In the lab, Ni3Al (Pm-3m) shows a band gap of 0 eV (Cu3Au type, a metal, no gap). gamma′-trinickel aluminide (Pm-3m, #221) was studied in HSE03, where its computed band gap equals 0.00 eV.